Relaxed structures from a DFT study of these cases:
- C on O's site with added H near the interface of amorphous Al2O3 on amorphous InGaZnO4
- C on O's site near the interface of amorphous Al2O3 on amorphous InGaZnO4

They can include metastable forms and reference structures, such as a clean host or a free molecule. Learned potentials proposed many of the starting structures, and made any amorphous part.

A periodic cell (Al52CGa20HIn20O157Zn20, net moment 1 μB), relaxed in r2SCAN:
271
Lattice="11 0 0 0 11 0 0 0 25.6374" pbc="T T T"
Ga 8.162 3.568 0.038
O 7.633 9.566 0.044
O 0.391 9.957 0.165
In 2.592 3.909 0.507
Zn 3.521 0.504 0.715
O 5.785 7.244 0.688
In 9.488 9.176 0.903
Zn 6.95 0.089 0.959
Ga 5.688 5.328 1.05
O 5.794 3.15 1.067
In 3.669 7.585 1.075
O 1.489 7.785 1.118
O 3.845 5.423 1.216
In 0.24 6.173 1.27
O 0.06 1.044 1.621
Zn 10.866 2.959 1.575
O 3.322 9.793 1.617
O 3.022 2.172 1.675
O 8.991 3.638 1.656
Zn 1.437 9.628 1.878
O 9.296 6.471 1.988
O 0.991 4.4 2.192
O 5.637 0.291 2.383
O 8.575 10.813 2.392
Ga 5.704 2.135 2.551
C 9.262 7.796 2.562
O 6.352 5.433 2.838
H 8.241 8.021 2.887
Zn 8.277 5.187 2.983
Ga 10.244 0.255 3.066
O 4.296 7.666 3.121
Ga 2.784 2.044 3.493
O 0.35 9.785 3.488
O 0.905 6.713 3.588
In 4.207 9.87 3.551
O 7.142 2.073 3.691
Zn 8.869 2.733 3.654
O 4.548 2.707 3.898
Zn 4.928 4.722 4.029
Ga 1.28 4.876 4.007
Ga 10.56 8.014 4.02
O 2.833 0.363 4.161
Zn 2.763 7.14 4.214
In 7.303 10.935 4.187
O 1.575 3.02 4.427
O 9.382 4.403 4.415
In 6.015 7.314 4.383
O 10.102 1.428 4.472
O 5.976 9.387 4.505
O 3.135 5.227 4.555
O 2.873 8.827 5.114
Zn 1.518 10.202 5.058
O 7.851 6.863 5.183
O 6.145 4.229 5.541
O 8.743 10.066 5.47
Ga 5.605 2.458 5.557
Zn 0.054 3.036 5.726
O 10.673 8.178 5.83
O 6.526 0.945 5.93
O 0.82 4.985 5.912
In 8.278 4.978 6.076
O 4.964 6.815 6.16
In 2.732 4.12 6.441
In 9.736 0.56 6.504
O 4.04 2.361 6.604
In 8.653 8.254 6.665
Zn 0.265 6.579 6.815
O 0.805 10.795 6.771
In 3.805 8.312 6.95
O 9.622 2.653 7.011
Zn 2.63 0.969 7.137
O 1.414 2.604 7.23
O 4.085 10.422 7.315
Zn 5.617 5.44 7.42
O 9.408 6.309 7.472
O 1.719 7.711 7.658
In 6.289 10.846 7.671
O 6.995 8.848 7.824
O 7.358 4.454 7.868
Ga 0.773 9.319 7.924
O 8.377 0.424 8.143
O 3.971 4.536 8.069
In 8.034 2.56 8.53
O 6.014 1.886 8.63
Ga 4.353 2.735 8.576
O 10.074 9.064 8.657
In 0.209 3.091 8.877
O 3.258 1.206 9.131
Zn 8.487 5.535 9.091
O 4.151 8.355 9.065
Ga 3.818 10.25 9.229
O 5.907 6.152 9.305
O 1.904 9.799 9.381
O 10.876 1.155 9.601
Zn 2.245 7.644 9.625
O 9.382 3.816 9.668
In 6.269 8.19 9.682
O 5.624 10.426 9.848
O 1.711 3.923 10.03
In 9.296 10.913 9.992
Zn 1.58 0.546 10.15
Ga 9.974 7.915 10.181
O 8.301 7.093 10.273
O 4.546 3.424 10.405
Ga 4.688 5.295 10.361
O 0.49 6.955 10.423
Zn 6.053 1.302 10.557
O 8.01 1.506 10.6
O 3.198 6.421 10.79
Ga 2.885 3.012 11.209
O 9.767 9.39 11.346
In 1.253 5.366 11.614
O 2.168 1.416 11.727
In 9.158 2.841 11.714
O 3.385 9.361 11.834
O 5.439 5.934 12.042
Zn 7.524 6.284 11.988
Ga 4.23 7.517 11.995
O 5.899 8.496 11.982
O 10.933 3.722 12.182
O 5.201 1.24 12.262
O 8.127 4.539 12.422
Zn 5.016 10.338 12.361
O 2.85 4.238 12.553
O 10.127 1.125 12.81
Ga 0.95 1.302 13.082
Ga 9.809 8.937 13.139
O 8.319 7.742 13.252
Ga 2.292 9.127 13.322
Zn 4.364 4.898 13.444
O 0.564 8.27 13.441
O 3.259 7.357 13.524
Ga 5.94 2.045 13.697
O 0.645 5.589 13.704
O 7.796 2.199 13.809
Ga 6.708 8.452 13.775
Al 0.007 3.994 13.928
O 1.531 10.769 13.912
O 5.88 3.848 14.043
Al 7.761 4.068 14.079
O 6.281 10.209 14.062
O 0.997 2.606 14.357
O 9.513 9.927 14.641
Al 0.684 6.987 14.681
In 9.317 1.053 14.806
O 9.481 3.865 14.858
O 7.481 5.585 15.059
O 3.145 9.259 15.1
O 5.754 7.623 15.23
Al 3.677 7.532 15.327
O 5.332 1.455 15.385
O 4.149 5.714 15.354
O 10.247 7.24 15.649
Al 1.972 10.46 15.634
Al 6.206 10.939 15.663
O 3.088 3.416 15.841
Al 5.845 5.7 15.839
O 2.01 6.796 15.786
Al 8.68 6.49 16.045
Al 1.417 2.543 16.108
Al 2.504 5.07 16.113
Al 9.862 8.977 16.126
O 7.841 0.306 16.238
O 2.265 1.016 16.304
Al 4.616 2.772 16.407
O 0.719 4.276 16.374
O 8.209 8.233 16.374
O 0.519 9.673 16.367
O 10.548 1.88 16.459
Al 9.855 3.587 16.682
O 5.757 4.11 16.788
O 5.568 9.77 16.803
Al 6.532 8.223 16.933
O 8.083 2.812 17.234
O 8.935 5.151 17.21
O 4.004 7.698 17.296
O 6.646 6.399 17.387
Al 7.295 4.326 17.624
O 2.77 10.189 17.717
Al 7.919 1.161 17.777
O 4.316 1.94 17.923
O 2.621 5.229 17.883
Al 4.231 9.34 17.854
Al 2.662 1.061 18.142
O 1.561 2.548 18.101
Al 1.032 9.591 18.069
Al 2.776 6.901 18.32
O 10.304 3.492 18.522
Al 1.147 4.327 18.487
O 10.191 9.085 18.486
O 1.404 7.957 18.552
O 6.508 0.548 18.668
Al 10.907 1.794 18.675
O 6.773 8.515 18.72
O 0.88 0.192 18.844
O 9.341 0.811 18.757
O 0.117 5.753 18.839
Al 7.231 6.798 19.141
Al 9.474 5.039 19.215
Al 10.719 7.433 19.238
O 7.476 4.747 19.337
O 8.963 6.837 19.358
Al 5.129 1.52 19.459
O 4.599 9.375 19.644
Al 9.519 10.288 19.624
Al 6.423 9.987 19.79
O 3.385 0.889 19.895
O 3.497 6.773 19.937
O 1.851 4.276 20.294
O 5.985 2.836 20.428
O 5.99 6.416 20.367
O 0.454 1.897 20.474
O 8.04 10.163 20.506
Al 1.006 0.191 20.717
Al 4.876 7.78 20.728
Al 6.178 4.656 20.774
O 2.11 9.754 20.836
O 5.63 0.379 20.917
O 9.787 4.667 20.938
Al 2.965 5.469 20.997
O 0.17 7.467 20.953
Al 3.781 10.471 20.954
O 10.489 10.334 21.053
Al 1.31 3.032 21.437
O 6.229 8.796 21.473
O 4.396 4.58 21.607
Al 1.718 8.151 21.737
Al 6.579 1.733 21.752
Al 0.105 5.771 21.762
O 3.663 8.239 22.003
O 1.879 6.274 22.134
Al 7.661 9.553 22.111
O 8.249 2.281 22.281
O 7.21 4.821 22.305
O 2.715 2.455 22.438
Al 8.9 4.15 22.397
O 1.036 0.434 22.541
O 0.477 3.989 22.635
Al 10.674 10.192 22.834
O 3.897 10.927 22.764
Al 4.149 3.378 22.885
O 9.863 5.984 23.021
O 9.133 9.05 22.95
O 7.103 0.057 23.079
O 5.606 2.357 23.126
O 0.837 8.835 23.233
Al 2.5 0.879 23.296
O 5.083 6.392 23.625
Al 4.188 7.853 23.616
Al 8.432 1.234 23.735
Al 6.663 5.778 23.7
Al 9.381 7.46 23.744
Al 5.376 10.759 23.737
O 9.962 0.43 24.129
O 9.288 3.783 24.197
O 7.663 7.185 24.171
O 5.402 9.067 24.21
Al 0.072 4.011 24.314
O 4.037 3.415 24.657
O 2.89 8.036 24.749
O 2.157 0.677 24.969
Al 5.583 2.457 25.019
Al 1.118 8.401 24.972
O 7.514 1.877 25.15
O 5.179 0.701 25.231
O 6.806 4.77 25.187
O 1.034 5.151 25.243
O 10.398 7.637 25.18
Al 6.63 8.231 25.177
O 0.457 2.611 25.31
Al 0.406 0.786 25.434

A periodic cell (Al52CGa20HIn20O157Zn20, net moment 1 μB), relaxed in r2SCAN:
271
Lattice="11 0 0 0 11 0 0 0 25.6374" pbc="T T T"
O 7.635 9.58 0.041
Ga 8.191 3.577 0.052
O 0.402 9.959 0.155
In 2.613 3.937 0.503
Zn 3.535 0.518 0.721
O 5.803 7.253 0.707
Zn 6.958 0.122 0.936
In 9.494 9.206 0.889
O 5.807 3.165 1.074
Ga 5.721 5.337 1.076
In 3.674 7.585 1.075
O 1.487 7.784 1.126
O 3.871 5.433 1.221
In 0.214 6.178 1.282
O 0.118 1.045 1.617
Zn 10.931 2.962 1.552
O 9.074 3.619 1.628
O 3.33 9.802 1.611
O 3.036 2.193 1.671
Zn 1.444 9.639 1.873
O 9.276 6.498 2.023
O 1.02 4.422 2.196
O 5.653 0.306 2.382
O 8.599 10.846 2.359
Ga 5.713 2.154 2.559
C 9.276 7.847 2.561
O 6.342 5.452 2.878
H 8.259 8.103 2.883
Ga 10.259 0.293 3.056
O 4.278 7.682 3.122
Zn 8.265 5.47 3.293
Ga 2.788 2.062 3.486
Zn 8.857 2.82 3.497
O 0.364 9.818 3.493
In 4.221 9.883 3.541
O 0.895 6.729 3.599
O 7.156 2.095 3.688
O 4.55 2.719 3.905
Ga 1.289 4.89 4.012
Ga 10.578 8.059 4.015
O 2.85 0.378 4.147
Zn 4.928 4.725 4.062
Zn 2.747 7.159 4.21
In 7.314 10.96 4.153
O 10.062 1.477 4.441
O 1.586 3.032 4.436
In 5.987 7.319 4.381
O 9.413 4.385 4.457
O 6.003 9.385 4.47
O 3.136 5.247 4.575
O 7.863 6.748 5.075
O 2.873 8.843 5.115
Zn 1.54 10.24 5.058
O 8.736 10.062 5.44
Ga 5.582 2.445 5.569
O 6.141 4.21 5.581
Zn 10.998 3.062 5.681
O 10.649 8.175 5.834
O 6.498 0.924 5.904
O 0.812 4.992 5.913
In 8.292 4.866 6.143
O 4.984 6.832 6.174
In 2.703 4.101 6.442
In 9.705 0.588 6.463
O 4.013 2.348 6.609
In 8.625 8.223 6.609
Zn 0.242 6.577 6.815
O 0.778 10.802 6.759
O 9.547 2.698 6.979
In 3.785 8.309 6.952
Zn 2.596 0.972 7.151
O 1.359 2.598 7.214
O 4.07 10.42 7.311
Zn 5.601 5.433 7.427
O 9.37 6.297 7.457
In 6.28 10.832 7.649
O 1.699 7.712 7.653
O 6.987 8.827 7.786
O 7.323 4.443 7.928
Ga 0.75 9.322 7.91
O 8.372 0.422 8.12
O 3.952 4.529 8.061
O 6 1.868 8.624
In 8.02 2.546 8.556
Ga 4.346 2.733 8.576
O 10.062 9.062 8.663
In 0.202 3.098 8.884
O 3.244 1.206 9.133
Zn 8.473 5.534 9.112
O 4.133 8.355 9.064
Ga 3.807 10.25 9.222
O 5.883 6.162 9.306
O 1.888 9.802 9.369
O 10.864 1.162 9.605
Zn 2.229 7.648 9.623
O 9.38 3.815 9.674
In 6.261 8.193 9.667
O 5.628 10.411 9.823
O 1.712 3.921 10.03
In 9.296 10.896 9.965
Zn 1.566 0.541 10.156
Ga 9.966 7.914 10.185
O 8.289 7.098 10.276
O 4.543 3.425 10.401
Ga 4.677 5.296 10.368
O 0.478 6.947 10.417
Zn 6.051 1.274 10.551
O 8.009 1.491 10.596
O 3.188 6.426 10.793
Ga 2.884 3.007 11.209
O 9.765 9.392 11.346
In 1.252 5.364 11.613
O 2.165 1.413 11.728
In 9.156 2.829 11.72
O 3.377 9.367 11.834
O 5.433 5.937 12.045
Zn 7.516 6.284 11.993
Ga 4.225 7.521 11.994
O 5.891 8.501 11.987
O 10.93 3.721 12.18
O 5.203 1.235 12.259
O 8.126 4.538 12.419
Zn 5.004 10.337 12.384
O 2.852 4.237 12.55
O 10.129 1.127 12.819
Ga 0.952 1.304 13.088
Ga 9.806 8.938 13.138
O 8.315 7.744 13.252
Ga 2.288 9.13 13.326
Zn 4.363 4.898 13.449
O 0.562 8.271 13.441
O 3.258 7.362 13.526
Ga 5.942 2.045 13.693
O 0.646 5.589 13.702
O 7.798 2.199 13.804
Ga 6.705 8.454 13.775
Al 0.006 3.994 13.925
O 1.53 10.771 13.919
O 5.881 3.846 14.04
Al 7.761 4.07 14.078
O 6.279 10.212 14.068
O 1.002 2.612 14.358
O 9.513 9.927 14.64
Al 0.685 6.987 14.678
In 9.319 1.055 14.81
O 9.482 3.867 14.858
O 7.482 5.587 15.059
O 3.147 9.262 15.102
O 5.756 7.627 15.234
Al 3.678 7.535 15.329
O 5.335 1.459 15.384
O 4.152 5.717 15.355
O 10.248 7.239 15.647
Al 1.975 10.462 15.642
Al 6.208 10.943 15.668
O 3.09 3.42 15.842
Al 5.847 5.706 15.843
O 2.011 6.798 15.784
Al 8.682 6.49 16.046
Al 1.419 2.546 16.11
Al 2.506 5.073 16.114
Al 9.865 8.976 16.12
O 7.844 0.309 16.241
O 2.267 1.019 16.306
Al 4.619 2.775 16.408
O 0.722 4.279 16.38
O 8.213 8.234 16.378
O 0.518 9.675 16.372
O 10.55 1.883 16.457
Al 9.857 3.589 16.685
O 5.761 4.113 16.789
O 5.571 9.774 16.808
Al 6.537 8.227 16.937
O 8.087 2.813 17.235
O 8.938 5.152 17.212
O 4.006 7.701 17.297
O 6.649 6.403 17.39
Al 7.299 4.328 17.628
O 2.771 10.191 17.716
Al 7.926 1.163 17.78
O 4.321 1.942 17.924
O 2.626 5.233 17.883
Al 4.233 9.342 17.856
Al 2.665 1.063 18.145
O 1.564 2.55 18.104
Al 1.032 9.592 18.075
Al 2.781 6.904 18.324
O 10.307 3.493 18.526
Al 1.152 4.331 18.488
O 10.198 9.087 18.499
O 1.409 7.959 18.556
O 6.514 0.551 18.67
Al 10.913 1.797 18.685
O 6.779 8.518 18.724
O 0.885 0.195 18.85
O 9.347 0.815 18.761
O 0.121 5.754 18.845
Al 7.237 6.801 19.144
Al 9.479 5.04 19.222
Al 10.723 7.435 19.245
O 7.48 4.749 19.341
O 8.968 6.838 19.362
Al 5.135 1.524 19.46
O 4.604 9.378 19.646
Al 9.526 10.292 19.631
Al 6.43 9.99 19.793
O 3.391 0.89 19.895
O 3.506 6.776 19.938
O 1.865 4.278 20.292
O 5.989 2.84 20.431
O 5.998 6.42 20.372
O 0.464 1.901 20.482
O 8.046 10.167 20.511
Al 1.014 0.194 20.724
Al 4.884 7.784 20.732
Al 6.183 4.66 20.779
O 2.118 9.756 20.842
O 5.636 0.382 20.916
O 9.792 4.668 20.945
Al 2.973 5.474 20.999
O 0.173 7.469 20.96
Al 3.79 10.474 20.956
O 10.495 10.341 21.061
Al 1.325 3.038 21.438
O 6.235 8.802 21.477
O 4.404 4.587 21.611
Al 1.723 8.152 21.742
Al 6.585 1.734 21.754
Al 0.111 5.773 21.77
O 3.671 8.239 22.008
O 1.887 6.279 22.134
Al 7.667 9.559 22.117
O 8.254 2.284 22.277
O 7.213 4.824 22.313
O 2.729 2.457 22.438
Al 8.901 4.149 22.399
O 1.047 0.435 22.549
O 0.5 4.004 22.634
Al 10.681 10.194 22.84
O 3.91 10.93 22.764
Al 4.16 3.384 22.886
O 9.868 5.985 23.03
O 9.139 9.054 22.956
O 7.11 0.064 23.081
O 5.616 2.364 23.128
O 0.841 8.832 23.238
Al 2.514 0.881 23.296
O 5.091 6.394 23.641
Al 4.195 7.854 23.622
Al 8.443 1.247 23.737
Al 6.672 5.781 23.713
Al 9.385 7.463 23.748
Al 5.386 10.764 23.744
O 9.97 0.436 24.133
O 9.304 3.768 24.19
O 7.667 7.194 24.174
O 5.404 9.072 24.22
Al 0.085 4.014 24.31
O 4.052 3.428 24.657
O 2.894 8.03 24.752
O 2.182 0.666 24.968
Al 5.6 2.473 25.023
Al 1.122 8.395 24.978
O 5.194 0.714 25.235
O 7.522 1.889 25.154
O 6.833 4.779 25.202
O 10.397 7.638 25.189
Al 6.635 8.238 25.186
O 0.499 2.609 25.286
O 1.026 5.16 25.254
Al 0.432 0.788 25.425

A periodic cell (Al52CGa20HIn20O157Zn20, charge +4, net moment 1 μB), relaxed in r2SCAN:
271
Lattice="11 0 0 0 11 0 0 0 25.6374" pbc="T T T"
O 7.44 9.296 0.158
O 0.489 10.075 0.215
In 2.443 3.873 0.422
In 9.407 9.69 0.496
Zn 3.428 0.582 0.713
O 5.748 7.063 0.722
Zn 6.264 10.588 0.793
In 3.619 7.453 1.028
Ga 5.574 5.164 1.05
O 5.789 3.128 1.156
O 9.082 4.193 1.23
O 1.448 7.786 1.163
O 3.738 5.317 1.256
In 0.089 6.235 1.366
Zn 10.674 3.079 1.543
O 3.429 9.811 1.545
O 10.876 1.168 1.594
O 2.915 2.209 1.672
Zn 1.553 9.626 1.861
O 0.794 4.461 2.307
O 5.731 0.209 2.479
O 9.238 6.649 2.545
O 8.938 10.28 2.495
Ga 6.03 2.043 2.576
Zn 8.249 4.85 2.855
O 6.336 5.362 2.864
O 4.288 7.652 3.044
Ga 10.383 0.257 3.111
O 7.678 1.77 3.319
H 8.854 8.532 3.269
Ga 2.955 2.054 3.475
O 0.528 9.744 3.522
In 4.309 9.821 3.502
C 9.018 7.473 3.571
O 1.036 6.75 3.674
O 4.777 2.584 3.881
Ga 1.346 4.846 4.022
O 2.98 0.346 4.074
Zn 4.992 4.591 4.117
In 6.076 7.198 4.104
In 7.474 10.745 4.13
Zn 2.899 7.112 4.272
Ga 10.951 8.099 4.268
O 9.268 4.253 4.368
O 6.118 9.231 4.385
O 1.788 3.012 4.49
O 3.221 5.214 4.614
O 8.226 7.037 4.574
O 10.375 1.232 4.655
Zn 8.731 2.42 4.71
O 3.039 8.811 5.15
Zn 1.751 10.286 5.065
O 6.327 4.038 5.506
O 8.845 10.042 5.632
Ga 5.582 2.337 5.66
Zn 0.177 2.881 5.715
O 6.657 0.89 5.802
O 0.781 4.906 5.872
In 8.382 4.85 6.101
O 5.323 6.759 6.051
O 10.903 8.243 6.057
In 2.728 4.062 6.438
O 3.997 2.278 6.586
O 9.347 2.591 6.671
In 9.948 0.443 6.775
O 1.016 10.733 6.784
Zn 0.358 6.475 6.874
In 4.119 8.257 6.896
In 8.845 8.354 6.913
Zn 2.651 0.918 7.201
O 1.365 2.603 7.285
O 9.375 6.302 7.31
O 4.285 10.369 7.276
Zn 5.697 5.436 7.491
O 1.929 7.51 7.61
In 6.438 10.829 7.654
O 7.027 8.78 7.816
Ga 0.948 9.121 7.793
O 7.419 4.466 7.89
O 4.045 4.489 7.979
O 8.482 0.374 8.299
O 6.059 1.876 8.495
In 8.084 2.541 8.515
Ga 4.394 2.717 8.576
O 10.244 8.91 8.552
O 4.287 8.279 9.013
O 3.334 1.158 9.091
In 0.387 3.073 9.081
Zn 8.513 5.543 9.105
O 10.967 1.026 9.248
Ga 3.933 10.173 9.17
O 2.034 9.698 9.272
O 5.989 6.113 9.363
O 9.505 3.813 9.565
Zn 2.368 7.514 9.566
In 6.353 8.181 9.737
O 5.712 10.42 9.816
Zn 1.642 0.424 10.04
O 1.882 3.944 10.093
O 8.394 7.1 10.239
Ga 10.091 7.914 10.159
In 9.418 0.173 10.357
O 4.627 3.39 10.394
O 0.565 6.88 10.367
Zn 6.046 1.304 10.521
Ga 4.797 5.266 10.465
O 7.955 1.71 10.564
O 3.278 6.37 10.813
Ga 2.998 2.952 11.283
O 9.796 9.364 11.287
O 2.124 1.381 11.601
In 9.14 2.972 11.744
In 1.312 5.343 11.68
O 3.397 9.343 11.809
Zn 7.566 6.374 12.029
Ga 4.252 7.513 12.017
O 5.919 8.493 11.966
O 5.483 5.937 12.117
O 5.169 1.244 12.223
O 10.979 3.673 12.25
O 10.111 1.005 12.28
O 8.13 4.625 12.435
Zn 4.978 10.343 12.388
O 2.889 4.157 12.63
Ga 0.857 1.224 12.912
Ga 9.807 8.972 13.097
O 8.305 7.816 13.246
Ga 2.267 9.103 13.282
O 0.525 8.258 13.396
Zn 4.391 4.884 13.499
O 3.228 7.348 13.506
Ga 5.968 1.999 13.665
O 7.85 2.165 13.686
O 0.597 5.589 13.664
Ga 6.685 8.475 13.806
O 1.457 10.735 13.821
O 5.907 3.795 14.018
Al 0.016 3.981 14.074
Al 7.726 4.099 14.076
O 6.224 10.227 14.064
O 0.673 2.324 14.346
Al 0.619 6.987 14.648
O 9.503 10.042 14.555
In 9.294 1.142 14.87
O 9.382 3.802 14.865
O 7.432 5.617 15.051
O 3.059 9.253 15.079
O 5.71 7.641 15.236
O 4.107 5.708 15.348
Al 3.606 7.53 15.324
O 5.319 1.473 15.355
O 10.169 7.276 15.588
Al 1.863 10.449 15.573
O 1.945 6.784 15.746
Al 6.153 10.95 15.679
O 3.013 3.384 15.757
Al 5.8 5.741 15.859
O 0.628 4.236 16.007
Al 2.416 5.044 16.043
Al 9.79 9.022 16.021
Al 1.345 2.497 16.064
Al 8.617 6.526 16.055
O 7.797 0.327 16.243
O 2.182 0.98 16.28
O 8.153 8.297 16.335
Al 4.563 2.785 16.366
O 0.42 9.691 16.369
O 10.477 1.886 16.568
Al 9.783 3.607 16.698
O 5.707 4.132 16.782
O 5.5 9.782 16.814
Al 6.489 8.258 16.942
O 8.043 2.829 17.244
O 8.917 5.18 17.204
O 3.93 7.685 17.272
O 6.645 6.422 17.386
Al 7.257 4.348 17.617
O 2.683 10.177 17.733
Al 7.859 1.176 17.795
O 2.466 5.211 17.814
Al 4.144 9.33 17.839
O 4.239 1.932 17.868
O 1.501 2.581 18.047
Al 2.585 1.046 18.116
Al 0.945 9.595 18.084
Al 2.699 6.877 18.294
O 10.293 3.545 18.536
Al 10.837 1.799 18.628
O 1.344 7.952 18.573
O 10.161 9.101 18.59
O 6.444 0.554 18.679
Al 1.158 4.298 18.663
O 6.735 8.526 18.727
O 9.262 0.839 18.806
O 0.81 0.217 18.858
O 0.132 5.735 19.046
Al 7.203 6.819 19.148
O 7.452 4.723 19.343
Al 9.446 5.056 19.277
Al 10.681 7.456 19.312
Al 5.031 1.51 19.406
O 8.932 6.832 19.365
O 4.535 9.359 19.634
Al 9.44 10.307 19.662
Al 6.357 9.989 19.788
O 3.33 0.878 19.861
O 3.493 6.727 19.882
O 1.978 4.205 20.299
O 5.863 2.827 20.393
O 5.956 6.407 20.357
O 0.409 1.947 20.482
O 7.96 10.146 20.538
Al 0.897 0.229 20.742
Al 6.097 4.64 20.712
Al 4.826 7.776 20.693
O 5.54 0.341 20.923
O 2.005 9.798 20.892
Al 3.702 10.461 20.937
Al 2.977 5.481 21.012
O 0.056 7.518 21.049
O 9.701 4.736 21.064
O 10.382 10.382 21.115
Al 1.336 3.028 21.45
O 6.161 8.755 21.51
Al 6.455 1.698 21.682
O 4.394 4.628 21.715
Al 0.113 5.799 21.824
Al 1.642 8.173 21.759
O 3.602 8.258 21.966
O 1.881 6.333 22.074
Al 7.601 9.5 22.128
O 8.163 2.115 22.172
Al 8.718 3.859 22.214
O 7.129 4.707 22.226
O 2.719 2.39 22.401
O 0.898 0.466 22.624
O 0.622 4.08 22.615
O 3.8 10.881 22.779
Al 4.113 3.327 22.892
Al 10.609 10.161 22.862
O 9.067 9.012 23.033
O 5.54 2.255 23.114
O 7.05 10.97 23.136
Al 2.426 0.869 23.284
O 0.761 8.829 23.315
O 10.297 6.063 23.382
Al 6.617 5.689 23.597
Al 4.124 7.982 23.592
Al 8.314 1.169 23.723
O 5.223 6.66 23.732
Al 5.306 10.815 23.707
O 9.24 3.797 23.929
Al 9.414 7.447 23.862
Al 10.968 4.353 24.204
O 7.725 6.979 24.173
O 9.812 0.332 24.303
O 5.319 9.144 24.305
O 4.013 3.421 24.662
O 2.836 8.024 24.757
O 2.123 0.863 24.975
Al 5.622 2.543 25.03
O 6.567 4.57 25.01
Al 6.477 7.955 25.039
Al 1.088 8.425 25.043
O 7.483 1.976 25.063
O 5.141 0.739 25.254
O 0.35 2.8 25.26
Al 0.395 0.968 25.44
Ga 8.167 3.665 25.417
O 0.974 5.281 25.355
O 10.237 7.825 25.42
